{"formula": "calcite-type FeBO3", "sg": "R-3c", "case": "+1.6% uniaxial strain along [0001], other dimensions held", "xc": "r2SCAN meta-GGA", "remark": "not the ground state", "mean NN distance [Å]": 1.514, "shortest bond length from O to its first coordination sphere [Å]": 1.381, "maximum first-shell bond length around oxygen [Å]": 1.381}
{"formula": "Mg6Ni3Cu2Zn2", "sg": "I-43m", "xc": "DFT (PBE)", "a-axis lattice constant [Å]": 9.268}